formula & system & theory & remark & result \\
\hline
H₂O/α-cristobalite SiO₂(101) with 4.9 OCH₃ nm⁻² & coverage 0.61 per nm², intact & r²SCAN+rVV10 & at best metastable, as a reacted form is lower in r2SCAN+rVV10 & E_def,surf 0.05 eV; E(adsorbate in adsorbed geometry) − E(relaxed free adsorbate) 0.01 eV; interaction energy (E_int) of the distorted fragments, adsorbate and surface -0.54 eV; Ec^nl contribution to E_ads -0.11 eV; adsorption-induced change in zero-point energy 0.09 eV; highest harmonic vibrational frequency of the adsorbate 3785 cm^-1 \\
acetylacetone (enol) adsorbed on 4H-SiC(0001), with one H on each top Si atom & coverage 1.02 per nm², intact & r²SCAN+rVV10 & - & E_def,surf 0.00 eV; E(adsorbate in adsorbed geometry) − E(relaxed free adsorbate) 0.00 eV; interaction energy (E_int) of the distorted fragments, adsorbate and surface -0.39 eV; Ec^nl contribution to E_ads -0.31 eV \\
2,2,6,6-tetramethyl-3,5-heptanedione (enol) adsorbed on Si0.5Ge0.5(100)-(2×1), with one H on each dimer atom & coverage 0.41 per nm², intact & r²SCAN+rVV10 & one random arrangement of the alloy; at best metastable, as a reacted form is lower in r2SCAN+rVV10 & E_def,surf 0.01 eV; E(adsorbate in adsorbed geometry) − E(relaxed free adsorbate) 0.00 eV; interaction energy (E_int) of the distorted fragments, adsorbate and surface -0.53 eV; Ec^nl contribution to E_ads -0.43 eV \\
NH₃ adsorbed on the clean Ag(111) surface & coverage 0.87 per nm², intact & r²SCAN+rVV10 & - & E_def,surf 0.02 eV; E(adsorbate in adsorbed geometry) − E(relaxed free adsorbate) 0.00 eV; interaction energy (E_int) of the distorted fragments, adsorbate and surface -0.61 eV; Ec^nl contribution to E_ads -0.16 eV; adsorption-induced change in zero-point energy 0.07 eV; highest harmonic vibrational frequency of the adsorbate 3580 cm^-1 \\
pyrrole adsorbed on bare Ge(100), with buckled dimers (p(2×2)) & coverage 0.78 per nm², intact & r²SCAN+rVV10 & - & E_def,surf 0.15 eV; E(adsorbate in adsorbed geometry) − E(relaxed free adsorbate) 0.14 eV; interaction energy (E_int) of the distorted fragments, adsorbate and surface -1.37 eV; Ec^nl contribution to E_ads -0.33 eV \\
InMe3 adsorbed on hydroxylated bixbyite Y2O3(111), with 3.1 bridging OH per nm² & coverage 0.52 per nm², intact & r²SCAN+rVV10 & - & E_def,surf 0.24 eV; E(adsorbate in adsorbed geometry) − E(relaxed free adsorbate) 0.37 eV; interaction energy (E_int) of the distorted fragments, adsorbate and surface -2.57 eV; Ec^nl contribution to E_ads -0.44 eV \\
ClF₃ on a fluorinated rutile TiO₂(110) slab with 5.2 terminal and 5.2 bridging F per square nanometre & coverage 0.87 per nm², intact & r²SCAN+rVV10 & the surface is metastable, as it has a lower form & E_def,surf 0.02 eV; E(adsorbate in adsorbed geometry) − E(relaxed free adsorbate) 0.01 eV; interaction energy (E_int) of the distorted fragments, adsorbate and surface -0.35 eV; Ec^nl contribution to E_ads -0.15 eV; adsorption-induced change in zero-point energy 0.02 eV; highest harmonic vibrational frequency of the adsorbate 745 cm^-1 \\
SiMe3(OMe) adsorbed on bare NiAl(110) & coverage 1.08 per nm², intact & r²SCAN+rVV10 & - & E_def,surf 0.20 eV; E(adsorbate in adsorbed geometry) − E(relaxed free adsorbate) 0.19 eV; interaction energy (E_int) of the distorted fragments, adsorbate and surface -1.12 eV; Ec^nl contribution to E_ads -0.43 eV \\
CF adsorbed on bare Si(100), with buckled dimers (p(2×2)) & coverage 0.85 per nm², intact & r²SCAN+rVV10 & at best metastable, as a reacted form is lower in r2SCAN+rVV10 & E_def,surf 0.35 eV; E(adsorbate in adsorbed geometry) − E(relaxed free adsorbate) 0.06 eV; interaction energy (E_int) of the distorted fragments, adsorbate and surface -3.99 eV; Ec^nl contribution to E_ads -0.10 eV; adsorption-induced change in zero-point energy 0.09 eV; highest harmonic vibrational frequency of the adsorbate 1227 cm^-1 \\
hexafluoroacetylacetone (enol) adsorbed on a free sheet of graphene & coverage 0.77 per nm², intact & r²SCAN+rVV10 & - & E_def,surf 0.00 eV; E(adsorbate in adsorbed geometry) − E(relaxed free adsorbate) 0.03 eV; interaction energy (E_int) of the distorted fragments, adsorbate and surface -0.66 eV; Ec^nl contribution to E_ads -0.43 eV \\
Ga(NMe2)3 adsorbed on hydroxylated wurtzite ZnO(0001), with 5.6 bridging OH per nm² & coverage 0.92 per nm², intact & r²SCAN+rVV10 & the slab has an unscreened polarization field; a bond of the surface opens & E_def,surf 1.88 eV; E(adsorbate in adsorbed geometry) − E(relaxed free adsorbate) 1.99 eV; interaction energy (E_int) of the distorted fragments, adsorbate and surface -7.57 eV; Ec^nl contribution to E_ads -0.83 eV \\
SiCl₄/GaP(110), clean surface & coverage 0.80 per nm², intact & r²SCAN+rVV10 & at best metastable, as a reacted form is lower in r2SCAN+rVV10 & E_def,surf 0.02 eV; E(adsorbate in adsorbed geometry) − E(relaxed free adsorbate) 0.02 eV; interaction energy (E_int) of the distorted fragments, adsorbate and surface -0.54 eV; Ec^nl contribution to E_ads -0.33 eV; adsorption-induced change in zero-point energy 0.01 eV; highest harmonic vibrational frequency of the adsorbate 621 cm^-1 \\
SiH3(NMe2) adsorbed on bare cubic TaN(100), distorted & coverage 0.65 per nm², intact & r²SCAN+rVV10 & the thin slab distorts; the surface is metastable, as it has a lower form & E_def,surf 0.44 eV; E(adsorbate in adsorbed geometry) − E(relaxed free adsorbate) 2.47 eV; interaction energy (E_int) of the distorted fragments, adsorbate and surface -5.27 eV; Ec^nl contribution to E_ads -0.58 eV \\
fluorinated m-ZrO₂(-111) (18.0 F/nm²) with adsorbed GeH₄ & coverage 0.75 per nm², intact & r²SCAN+rVV10 & the surface is metastable, as it has a lower form & E_def,surf 0.09 eV; E(adsorbate in adsorbed geometry) − E(relaxed free adsorbate) 0.03 eV; interaction energy (E_int) of the distorted fragments, adsorbate and surface -0.43 eV; Ec^nl contribution to E_ads -0.20 eV; adsorption-induced change in zero-point energy 0.05 eV; highest harmonic vibrational frequency of the adsorbate 2206 cm^-1 \\
Si2Cl6 adsorbed on TiN(111), with a full layer of O in the places of the next N, and H on one O in three & coverage 1.08 per nm², intact & r²SCAN+rVV10 & an idealized termination & E_def,surf 0.00 eV; E(adsorbate in adsorbed geometry) − E(relaxed free adsorbate) 0.08 eV; interaction energy (E_int) of the distorted fragments, adsorbate and surface -0.78 eV; Ec^nl contribution to E_ads -0.55 eV \\
CO adsorbed on a free monolayer of MoS2 & coverage 0.72 per nm², intact & r²SCAN+rVV10 & - & E_def,surf 0.00 eV; E(adsorbate in adsorbed geometry) − E(relaxed free adsorbate) 0.00 eV; interaction energy (E_int) of the distorted fragments, adsorbate and surface -0.10 eV; Ec^nl contribution to E_ads -0.08 eV; adsorption-induced change in zero-point energy 0.01 eV; highest harmonic vibrational frequency of the adsorbate 2187 cm^-1 \\